Calculated properties

Within PBEsol, the band of the bend of OH bonded to Si (mixed with the Si-O stretch of OH bonded to Si; the higher in wavenumber of 2 such; one mode per cell) at the reacting site after the step O-H* + HfCl4 → O-HfCl3* + HCl on (10-10) surface of α-quartz SiO2 bearing 7.6 vicinal silanols per nm² (1.3 nm² cell) (remark: not checked against measurements; the product may have lower forms; rough, from few k-points) is found to have an infrared intensity (per cell, summed over both in-plane directions) of 29 km/mol. The band of the wag of H bonded to Mo and Si (one mode per cell) at the reacting site before the step Cl* + SiH3* → SiH3Cl (earlier: SiH3Cl dissociates at its bond to Cl) on Mo(110) with no preadsorbed species (1.1 nm² cell) was studied in rev-vdW-DF2 (remark: not checked against measurements), where its infrared intensity (per cell, field normal to the surface) equals 0.2 km/mol. The band of the Mo-O stretch of O bonded to Mo and Sn (one mode per cell) at the reacting site after the step MoO2Cl2 → MoO2Cl* + Cl* on bare rutile SnO2(110) (1.3 nm² cell) was studied in r²SCAN+rVV10 (remark: not checked against measurements; the product may have lower forms), where its infrared intensity (per cell, field normal to the surface) equals 21 km/mol. The band of the N-H stretch of hydrogen-bonded NH bonded to two Si (the higher in wavenumber of 2 such; one mode per cell) at the reacting site after the step N-H* + SiCl4 → N-SiCl3* + HCl on β-Si3N4(0001) (NH2: 6.0 nm⁻², NH: 6.0 nm⁻²) (1.5 nm² cell) was studied in r²SCAN+rVV10 (remark: not checked against measurements; the product may have lower forms), where its infrared intensity (per cell, field normal to the surface) equals 16 km/mol. Within PBEsol, the band of the skeletal bend at C bonded to three C and Ru (mixed with the Ru-C stretch of CH bonded to two C and Ru; the 4th highest in wavenumber of 4 such; one mode per cell) at the reacting site after the step Ru(EtCp)2 → C14H17Ru* + H* (Ru(EtCp)2 dissociates at a C-H bond of an ethyl's CH3) on p(2×2)-O on Ir(111) at a quarter monolayer in fcc hollows (1.0 nm² cell) (remark: not checked against measurements; the product may have lower forms) is found to have an infrared intensity (per cell, field normal to the surface) of 0.1 km/mol. The band of the O-H stretch of hydrogen-bonded OH bonded to two Hf (the higher in wavenumber of 2 such; one mode per cell) at the reacting site after the step O-H* + MoF6 → O-MoF5* + HF on hydroxylated m-HfO2(-111) (2.3 terminal OH and 2.3 μ-OH per nm²) (1.3 nm² cell) was studied in rev-vdW-DF2 (remark: not checked against measurements; other bonds also changed, which the equation doesn't show; the product may have lower forms), where its infrared intensity (per cell, field normal to the surface) equals 68 km/mol. Within PBEsol, the band of the bend of SiH bonded to three Si (4 modes per cell) at the reacting site after the step Si-H* + CoCp2 → Si-C5H5* + CoH(C5H5) on hydrogen-terminated silicon (100)-(2×1) with one hydrogen atom at each end of every dimer (1.2 nm² cell) (remark: not checked against measurements; the product may have lower forms; rough, from few k-points) is found to have an infrared intensity (per cell, summed over both in-plane directions) of 1000 km/mol. Within rev-vdW-DF2, the band of the C-H stretch of CH3 bonded to N (the highest in wavenumber of 3 such; 3 modes per cell) at the reacting site after the step Hf(NMe2)4 → Hf(NMe2)3* + NMe2* on p(2×2) buckled-dimer reconstruction of clean Ge(100) (1.3 nm² cell) (remark: not checked against measurements; the product may have lower forms) is found to have an infrared intensity (per cell, field normal to the surface) of 65 km/mol. Within PBEsol, the band of the C-H stretch of CH3 bonded to Al and Ru (the higher in wavenumber of 2 such; one mode per cell) at the reacting site after the step AlMe3 → AlMe2* + Me* on p(2×2)-O on Ru(0001) at a quarter monolayer in hcp hollows (1.0 nm² cell) (remark: not checked against measurements; the product may have lower forms) is found to have an infrared intensity (per cell, field normal to the surface) of 1.1 km/mol. The band of the twist of SiH2 bonded to two O (one mode per cell) at the reacting site after the step O-SiH3* + H2O → O-SiH2(OH)* + H2 (earlier: SiH3(NiPr2) binds at O-H and loses NiPr2 as HNiPr2) on amorphous InGaZnO4 surface carrying 6.9 × 10¹⁴ OH/cm² (1.2 nm² cell) was studied in r²SCAN+rVV10 (remark: not checked against measurements; one small patch, and a learned potential made the glass; the product may have lower forms), where its infrared intensity (per cell, field normal to the surface) equals 0.1 km/mol. Within rev-vdW-DF2, the band of the C-H stretch of CH2 bonded to C and N (mixed with the symmetric C-H stretch of CH3 bonded to N; the lower in wavenumber of 2 such; 3 modes per cell) at the reacting site after the step Si-H* + Hf(NEtMe)4 → Si-Hf(NEtMe)3* + HNEtMe on Si0.5Ge0.5(100)-(2×1):H (one H bonded to each dimer atom) (1.2 nm² cell) (remark: not checked against measurements; one random arrangement of the alloy; the product may have lower forms) is found to have an infrared intensity (per cell, field normal to the surface) of 80 km/mol. Within rev-vdW-DF2, the band of the wag of NH2 bonded to Ga (one mode per cell) at the reacting site after the step N-H* + SiMe3(NMe2) → N-SiMe3* + HNMe2 on (10-10) surface of GaN with one NH2 group bonded to each outermost gallium and one hydrogen atom to each outermost nitrogen (1.0 nm² cell) (remark: not checked against measurements; the product may have lower forms) is found to have an infrared intensity (per cell, field normal to the surface) of 0.2 km/mol.